r²SCAN+U gives NpNaRbBr6 (No. 163) a mean Bader basin volume (Rb) of 30.5 Å³, a mean Bader basin volume (Na) of 9.8 Å³, a mean Bader basin volume (Np) of 19.6 Å³ and a mean Bader basin volume (Br) of 44.3 Å³.
r2SCAN predicts that CaYNi2P2 (P-3m1) has an absorption of a small sphere in water (400 to 700 nm) of 27 μm²/μm³ and an absorption of a small sphere in water (700 to 1350 nm) of 8.2 μm²/μm³.
r2SCAN predicts that PtIrMg6Sr2 (No. 225) has a unscreened plasma energy of free electrons of 3.80 eV, a lowest plasmon of 9.85 eV, a sunlight absorbed by an opaque piece of 50 %, a daylight through a 10 nm film of 28 % and a mean interband ε2 from 800 to 2500 nm of 15.
r²SCAN+U gives Cu3NiO(PO4)2 (P21/c) an energy above hull of 5 meV/atom and a density of 4.76 g/cm³.
r2SCAN predicts that Na2CaHfS4 (P2/m) has an electrons per atom (filled shells, Hf 5d) of 2.5, an electrons per atom (filled shells, S 3p) of 5.1 and a band centre from the valence band top (filled shells, S 3p) of -1.96 eV.
r²SCAN+U gives PaCu2F8 (No. 42) an other spins edge below the valence band top of 1.32 eV and an other spins edge above the conduction band bottom of 0.78 eV.
r2SCAN predicts that ErVO4 (I41/a) has a nearest neighbours (V–O) of 1.72 Å and a nearest neighbours (Er–O) of 2.32 Å.
r2SCAN gives GaF3 (gallium(III) fluoride) (No. 227) a distance to the next valence band of 0.00 eV.